Calculated properties

Q: What does HISS give for a near-interface H interstitial at Si3N4 on GaN(1-100) (1.3 Å from interface 2 in a-Si3N4, bonded to 1 N for q = +1 and to 1 Si for q = -1) (remark: one site in one model; shallow levels aren't counted; its depth differs with its charge)?
A: The stable charge from the valence band maximum to the conduction band minimum of GaN is 1 e.